Calculations on an O atom (bonded to 1 In and 2 Ga at 1.88 to 2.10 Å) in a-InGaZnO₄ (low density, 5.24 g/cc) (quenched structure 5, no defects) with HSE06 on r2SCAN geometries (remark: such values missed their lab check; a learned potential made the glass) yield a ¹⁷O C_Q of 3.13 MHz.